Simulation summary

Task: estimate the RPBE//r2SCAN+rVV10 result for the etch step (*Si)SiF3 → *SiF + SiF2(g) (SiF2 leaving) on Si(111), with one H on each top Si atom (1.15 nm² cell) (remark: r2SCAN+rVV10 missed its lab check on desorption).
Answer: ΔE_r for forming the separated products 1.62 eV and desorption energy (E_des) of the gas-phase product -0.08 eV

Q: What does HSE06//r2SCAN+rVV10 give for free-OH-terminated a-SiO2 with 5.5 HCl/nm² adsorbed (rearranged structure) (1.45 nm² cell) (remark: a rebuilt layer, which a real surface needn't reach; one patch of a glass that a learned potential made)?
A: The E_VBM − E_vac for the upper half of the slab is -8.43 eV and the conduction band edge of the slab's upper half on the absolute (vacuum) scale is -1.64 eV.

Q: What does HSE06 give for CaPt2 (space group P6_3/mmc) (r2SCAN structure)?
A: The ballistic-limit conductance per cross-sectional area, current crossing the (0001) plane is 0.261 ×10¹⁵ S/m², the ballistic-limit conductance per cross-sectional area, current crossing the (10-10) plane is 0.328 ×10¹⁵ S/m², the ballistic-limit conductance per cross-sectional area, current crossing the (11-20) plane is 0.336 ×10¹⁵ S/m² and the ballistic-limit conductance per cross-sectional area, current crossing the (10-11) plane is 0.320 ×10¹⁵ S/m².

Task: estimate the rev-vdW-DF2//r2SCAN+rVV10 result for the etch step *AlF + HCl(g) → *AlF-Cl + H (on 1 O) (HCl splitting its H-Cl bond) on amorphous Al2O3 surface with 7.2 fluorine atoms per square nanometer (at a site with one Al that starts bonded to F at 1.78, O at 1.80, O at 1.88, O at 1.88 and O at 1.88 Å, 1.11 nm² cell) (remark: not checked against measurements; a surface atom is also pulled from its site; one patch of a glass that a learned potential made; one site of one small amorphous model; the surface is metastable, as it has a lower form).
Answer: reaction energy from separated reactants to product -1.11 eV

Q: What does DD-r2SCAN give for a vacant Ga site (Va_Ga) in CuAu-I ordered InGaAs2 (space group P-4m2) (net spin 0 μB at charge -1 and 1 μB at charge -2) (remark: the spin is unsure; may be a broken-symmetry spin state; the carrier changes its orbital on the way; from an extrapolated curve; such barriers missed their lab check, and real ones can be far lower)?
A: The height of the crossing point above the initial-state minimum in the configuration coordinate diagram, electron capture at q = -1 is 0.00 eV and the classical barrier for hole capture at charge state -2 (configuration-coordinate diagram) is 0.04 eV.

Task: estimate the HSE06-D3(BJ)//r2SCAN+rVV10 with a ωB97M-V cluster correction result for the etch step (*N)2(*NH)SiF + H2O(g) → (*N)2SiF(OH)···*NH2 (H2O adding across the Si-N back bond (to *NH); biaxially strained by -4%) on NH2/NH-terminated β-Si3N4(0001) (6.0 NH2/nm², 6.0 NH/nm²) (1.38 nm² cell) (remark: r2SCAN+rVV10 missed its lab check on barriers).
Answer: energy barrier from the adsorbed reactants to the transition state 2.04 eV, energy of the transition state with respect to the infinitely separated reactants 1.62 eV and reverse barrier height 0.86 eV

Task: estimate the HSE06 (partly with r2SCAN force constants) + T-matrix and Boltzmann transport result for V_Al in cubic AlSb (charge -3, no free-carrier scattering) (remark: the same calculation in r2SCAN missed its lab check on dopants that give free carriers; the defect's scattering is probably a little low; the change in the bonds probably reaches beyond the atoms calculated; from a small supercell, whose images affect the defect strongly; a lower structure may have been missed; this charge state may not be the stable one).
Answer: defect concentration at which κ_latt(300 K) is 10% below its defect-free value 1.5e+18 per cm³ and defect concentration at which κ_latt(300 K) is 50% below its defect-free value 2.4e+19 per cm³

Q: What does r2SCAN+rVV10 give for cubic rocksalt (B1) Ga0.75Sc0.25N with 16.7% indium substitution on the cation sublattice (stress-free, one quasi-random Ga28Sc12In8N48 cell)?
A: The average effective coordination number of N is 5.8 and the mean N bond length is 2.172 Å.

Task: estimate the r2SCAN on r2SCAN+rVV10 geometries result for an O atom (in CO; bonded to C) of reacted COS (split into CO (on Ru) and S (on Ru)) on bare (0001)-oriented ruthenium surface (coverage 0.99 per nm²) (remark: other products may be lower).
Answer: ground-state Bader charge of O -1.14 e, O Bader charge (core-hole state, incl. hole charge) -0.72 e and Bader electrons gained by the adsorbate upon core-hole creation (overestimates the charge transfer) 0.94

Q: What does CCSD(T)//PBE0-D3(BJ) give for the gas-phase reaction SiBr(OMe)3 → Si(OMe)3 + Br?
A: The BDE_298 is 432.0 kJ/mol.

Q: What does HSE06 give for the Li–H complex (Li_Zn–H_i) in InGaZnO4 (space group P2/m) (Ga and Zn ordered in rows, charge +1, spin 1/2, about C1 symmetry, nucleus: O with 2 Ga at 1.91 to 2.11 Å and 2 Zn at 1.97 to 2.02 Å, 2.65 Å from the atom with the most spin)?
A: The isotropic ¹⁷O hyperfine constant A_iso is -7.98 MHz, the axial component of the ¹⁷O hyperfine tensor, (A∥ − A_iso)/2 is -10.4 MHz, the nuclear quadrupole coupling constant of ¹⁷O is -2.34 MHz, the EFG asymmetry (V_xx − V_yy)/V_zz is 0.69, the site spin magnetisation (Voronoi-cell integration) is 0.056 electrons and the PAW-sphere s spin population of the atom is 0.001 electrons.

Task: estimate the r2SCAN+rVV10 result for the etch step *CuI + *I → CuI2(g) (the Cu is an adatom, and takes I from the terrace) on Cu(111) with 1.1 I per nm² on its terrace (0.88 nm² cell).
Answer: r(Cu-I) at the TS, bond formed 3.45 Å, length of the shortest of 3 scissile Cu-I bonds in the transition-state geometry 2.68 Å, Cu–I separation at the saddle point (longest of 3 bonds broken in the reaction) 2.70 Å and lower bound on the imaginary frequency of the first-order saddle point 42 1/cm

Task: estimate the LAK ΔSCF on r2SCAN geometries result for a metal with a share of the trapped electrons at an O vacancy holding one H (charge -1; with two electrons trapped on metals) in In-Ga-Zn oxide (amorphous, 2:3:1 metal atomic ratio) (remark: not checked against measurements; a learned potential made the glass; most sites may ionize in a larger cell; most sites are probably less stable than at charge +1).
Answer: 1-sigma scatter of the Ga 2p core-electron binding energy shift (ΔCEBE) across 5 sites where the atom concerned is gallium 0.23 eV

Task: estimate the r2SCAN+rVV10 result for the reaction Ru(tmm)(CO)3 → Ru(tmm)(CO)2* + CO (Ru(tmm)(CO)3 = tricarbonyl(trimethylenemethane)ruthenium) at a full inhibitor layer of butanethiol (bound by BuSH + OH* → C4H9S* + H2O; 3.0 per nm²) on hydroxylated monoclinic ZrO2(-111), with 4.5 bridging OH per nm² (1.33 nm² cell) (remark: not checked against measurements).
Answer: reaction energy with the products still adsorbed, referenced to the separated reactants 1.02 eV

Q: What does a collision-limit estimate on PBE0-D3(BJ) give for the gas-phase reaction Bi(SH)3 → Bi(SH)2 + SH (remark: not checked against measurements)?
A: The maximum possible log10 k∞ at 200 °C, k∞ in s⁻¹ is -7.5, the maximum possible log10 k∞ at 300 °C, k∞ in s⁻¹ is -3.2 and the maximum possible log10 k∞ at 400 °C, k∞ in s⁻¹ is -0.2.

Task: estimate the ωB97M-V/C-PCM//B3LYP-D4 result for the aqueous oxidation of the Si-H bond of Si(OH)-H on an edge of a ten-atom cage cut from silicon and capped with H, as on a (100) face (a cluster model of silicon) by H2O2 (3 further explicit waters, etchant at 1 mol/L, multistep oxidation) (remark: this method missed its lab check; in ωB97M-V/SMD it lies below a neighboring minimum, so is no barrier from that side).
Answer: ΔG‡(TS1) vs. separated reactants (Si–O formation + H transfer, 25 °C) 72.7 kJ/mol

Q: What does RPBE ΔSCF on r2SCAN+rVV10 geometries give for a C atom (bonded to H and 2 C, and to Ni of the surface; one of 2 alike) of intact adsorbed CoCp(CO)2 on NiSi(010) (clean surface, Pnma indexing, b = shortest axis) (coverage 0.89 per nm²) (remark: its lab check passed, but had no case like this; the thin slab distorts; the surface is metastable, as it has a lower form; partly dissociated, with a bond stretched by over 18%; a bond of the surface opens)?
A: The BE(C 1s) relative to the Fermi edge with single-line experimental calibration is 283.97 eV.

Q: What does PBE0-D3(BJ) give for the gas-phase reaction WOF4(SMe2) → WOF4 + Me2S (remark: this method missed its lab check)?
A: The BDE_298 is 76.0 kJ/mol and the reaction entropy change at 298 K, 1 bar is 155 J/(mol K).

Task: estimate the r2SCAN+rVV10 result for a neutral C atom on Si's site in clean Si(001)-2×1, strained by −3.0% in its plane (2.22 nm² cell) (remark: this method missed its lab check).
Answer: segregation energy from the ninth atomic layer to the top atomic layer (negative if favourable) -0.51 eV, segregation energy from the ninth atomic layer to the second atomic layer (negative if favourable) -0.19 eV, segregation energy from the ninth atomic layer to the third atomic layer (between the dimer rows) (negative if favourable) 0.32 eV, segregation energy from the ninth atomic layer to the fourth atomic layer (between the dimer rows) (negative if favourable) 0.27 eV, segregation energy from the ninth atomic layer to the fourth atomic layer (under a dimer row) (negative if favourable) -0.62 eV and segregation energy from the ninth atomic layer to the sixth atomic layer (negative if favourable) -0.06 eV

Q: What does HSE06 give for oxygen vacancy near the a-Al2O3/a-InGaZnO4 interface (2.4 Å into the amorphous InGaZnO4 from interface 1, total charge +2, reaction: H in the O vacancy + H on a nearby anion → the vacancy + H2) (remark: one path at one site in one model; not checked against measurements)?
A: The reverse reaction barrier is 0.26 eV.

Task: estimate the rev-vdW-DF2 result for Zn substitutional at the Mo site of freestanding single-layer 2H-MoS2 (remark: such values missed their lab check).
Answer: trap level E_t − E_v (0/1+) 0.10 eV, trap depth E_c − E_t (0/1+) 1.63 eV, defect level ε(+1/0) with respect to the vacuum level -6.06 eV, trap level E_t − E_v (1-/0) 1.01 eV, trap depth E_c − E_t (1-/0) 0.71 eV and defect level ε(0/-1) with respect to the vacuum level -5.15 eV

Q: What does RPBE//rev-vdW-DF2 give for scission of surface-bound CoH(PF3)3 into surface-bound CoH(PF3)2 and PF3 on the Co/Si termination of CoSi(100) (remark: this method puts whole depositions too far uphill)?
A: The energy of reaction with all species adsorbed separately is -1.31 eV.

Task: estimate the HSE06 on r2SCAN geometries result for an O atom (bonded to 1 Ga and 3 Zn; 3.45 Å from the defect) at an O vacancy holding one H (charge -1; as H on metal; the missing O was bonded to 2 Ga and 2 Zn; nearest metals Ga at 1.1 Å, Ga at 1.7 Å, Zn at 2.5 Å, Ga at 3.2 Å and Zn at 3.4 Å) in amorphous Ga-Zn oxide (Ga:Zn = 2:1) (remark: such values missed their lab check; a learned potential made the glass; metals trap two of the electrons, and in HSE06 such forms are almost never as stable as charge +1; includes a lasting rearrangement of the glass; the sign means little, as η is near 1).
Answer: ¹⁷O quadrupole coupling constant (C_Q) 3.79 MHz

Task: estimate the DD-PBE0 on HSE06 geometries result for the Si–vacancy complex (Si_Hf–Va_O) in monoclinic HfO2 (charge +1, spin 1/2, on the O site with 3 Hf at a mean 2.08 Å, about C1 symmetry) (remark: this charge is never the stable one).
Answer: total net spin on hafnium atoms 0.64 electrons, total net spin on oxygen atoms 0.35 electrons and total net spin on silicon atoms 0.01 electrons

Q: What does B2GP-PLYP-D3(BJ)//ωB97X-D3(BJ) give for the gas-phase dissociative ionization e⁻ + CuCl(vtms) → Cu(vtms)⁺ (rearranged) + Cl + 2 e⁻ (vtms: vinyltrimethylsilane) (remark: not checked against measurements)?
A: The thermochemical threshold at 0 K is 10.59 eV.

Q: What does r²SCAN give for wurtzite AlN with In on 16.7% of the cation sites (stress-free, one quasi-random Al40In8N48 cell, single domain) (remark: not checked against measurements)?
A: The elastic stiffness coefficient c11 (Voigt notation) is 363 GPa, the elastic stiffness coefficient c12 (Voigt notation) is 132 GPa, the elastic stiffness coefficient c13 (Voigt notation) is 103 GPa, the elastic stiffness coefficient c33 (Voigt notation) is 359 GPa and the elastic stiffness coefficient c44 (Voigt notation) is 105 GPa.

Task: estimate the ωB97M-V//ωB97X-D3(BJ) result for the gas-phase dissociation Se(NEtMe)(OH)⁺ → Se(NEtMe) + OH⁺ (remark: not checked against measurements; the ion is at best metastable).
Answer: E_diss at 0 K 7.87 eV

Q: What does PBEsol give for gadolinium-doped wurtzite AlN (41.7% of cation sites) (stress-free, one quasi-random Al28Gd20N48 cell, uniform polarization reversal through the layered hexagonal structure)?
A: The switched charge density along c divided by two (P_s) is 101.2 μC/cm².

Q: What does LAK with a full core hole on r2SCAN geometries give for an O atom (neighbours Ga at 1.92 Å (which has 4 O), Ga at 2.09 Å (5 O), In at 2.25 Å (6 O), In at 2.28 Å (6 O)) in a-In-Ga-O (cation ratio In:Ga = 1:1) (defect-free, quenched sample 1, 1 eV broadening, energy scale calibrated to ZnO's measured peak) (remark: such values missed their lab check; a learned potential made the glass)?
A: The photon energy at which the O K-edge absorption cross section first reaches 0.25 Mb is 532.48 eV, the centroid energy of the O K-edge absorption spectrum between 528 and 548 eV is 538.24 eV, the O K-edge XANES peak energy (peak 1 of 3) is 533.9 eV, the O K-edge absorption peak energy (2nd of 3 peaks) is 537.3 eV and the energy of the 3rd of 3 peaks in the O K-edge XAS spectrum is 539.2 eV.

Q: What does r2SCAN+rVV10 give for one N2 molecule on freestanding O-doped porous graphene (pore of one missing six-atom ring, 6 substitutional O atoms at the rim) (at the transition state for passing through)?
A: The highest harmonic normal-mode frequency of the guest with all host atoms fixed is 2477 1/cm, the guest harmonic frequency ω (mode 2 in descending order, sheet held rigid) is 171 1/cm, the 3rd highest harmonic wavenumber of the guest with the sheet frozen is 171 1/cm, the 4th highest harmonic frequency from the guest-only partial Hessian is 168 1/cm and the 5th highest harmonic frequency from the guest-only partial Hessian is 164 1/cm.

Task: estimate the ωB97M-V/C-PCM//B3LYP-D4 result for the aqueous cleavage of the Si-O bond of Si(OH)3-OSiF3 (a cluster model of SiO2) by water (helped by H3PO4) (3 further explicit waters, etchant at 1 mol/L, associative path) (remark: this method missed its lab check).
Answer: G_rel of the reactant complex (RC) at 25 °C, with the infinitely separated reactants set to zero 12.5 kJ/mol, activation free energy from the separated reactants to the first transition state (Si–O bond formation) at 25 °C 59.6 kJ/mol, G(first intermediate, adduct) − G(separated reactants) at 25 °C 59.2 kJ/mol, G(INT2, adduct) − G(separated reactants) at 25 °C 67.3 kJ/mol, Gibbs energy of the third activated complex (breaking of the Si-O bond and transfer of H) minus that of the separated reactants at 25 °C 86.4 kJ/mol and relative Gibbs energy of the post-reaction complex (25 °C, separated reactants as zero) 44.3 kJ/mol

Task: estimate the HSE06 result for wz-GaN:Be,Ti with 4.17% Be and 4.17% Ti as percentages of all cation sites (stress-free, one quasi-random Ga44Be2Ti2N48 cell) (remark: not checked against measurements).
Answer: v_L along c at constant D 8.14 km s⁻¹